| Formula | Symmetry | Method | Debye temperature from elastic wave velocities [K] |
|---|---|---|---|
| FeRhS₄ | No. 14 | DFT-PBEsol | 598.6 |
| CsTiTe2 | C2/c | hybrid DFT (HSE06) | 108.3 |
| NaLiPb₂S₃ | No. 8 | DFT (r2SCAN) | 196.4 |
| CuPd₅In₂SnSb | No. 6 | MACE-MPA-0 (machine-learned potential) | 201.3 |